| Crystal | System | Method | d(C–H) at the transition state for the bond being cleaved [Å] | TS imaginary mode frequency with a frozen slab (absolute value) [cm^-1] | net Bader charge of the adsorbate at the transition state [e] | Zero-point energy contribution to the forward activation barrier [eV] |
|---|---|---|---|---|---|---|
| reaction Ru(EtCp)(dmpd)* → Ru(cyclo[C(CHCH3)CHCHCHCH])(dmpd)* + H* on Ru(0001) precovered with 3.8 NH per nm² | 1.59 nm² cell, dmpd: 2,4-dimethylpentadienyl | rev-vdW-DF2 | 1.42 | 844 | -0.17 | -0.16 |